Task: estimate the HISS result for an O vacancy with added H and OH near the interface of SiO2 on Si0.5Ge0.5(001) strained to Si (0.3 Å into the Si0.5Ge0.5 from interface 1) (remark: one site in one model; shallow levels aren't counted; a lower structure may be missing).
Answer: stable charge state for E_F from E_V to E_C in Si0.5Ge0.5 0.00 e